compound, space group, case, method, vacuum work function [eV]
tetragonal HfTaC2 (100) surface, "P4/nmm, No. 129", thickness t = 9.6 Å, HSE06, 3.68
orthorhombic SrCuSn2 (001) surface, "Cmcm, No. 63", thickness t = 6.8 Å, r2SCAN, 4.03
Mg3Y2Au4, -, "thin (10-10)-oriented layer, slab thickness of about 8 Å, indexed in the ordered cell, Au atoms nearest the surface replaced with Pd", PBEsol, 3.25
La2O3-type uranium sesquinitride (0001) surface, -, thickness t = 17.0 Å, MS1, 3.82
trigonal KRhTe2 (10-10) surface, "P-3m1, No. 164", thickness t = 7.1 Å, TM, 4.14
Ge9C, Cm, "(010) surface, 5.8 Å film", HSE06, 4.92
cubic CoV (110) surface, "Pm-3m, No. 221", thickness t = 6.1 Å, optB88-vdW, 4.44
hexagonal Hf4SbAsP2 (11-20) surface, "P-6m2, No. 187", thickness t = 7.4 Å, rev-vdW-DF2, 4.32
tetragonal LaPdGeN (100) surface, "P4/nmm, No. 129", thickness t = 3.9 Å, PBEsol, 2.94
tetragonal SrPd4Si2 (001) surface, "P42/mnm, No. 136", thickness t = 5.6 Å, LDA, 3.75
TiZnGa, -, "thin (11-20)-oriented layer, ≈8-Å-thick layer", PBEsol, 4.62
orthorhombic La2PdAs (110) surface, "Cmcm, No. 63", thickness t = 8.1 Å, PBEsol, 2.49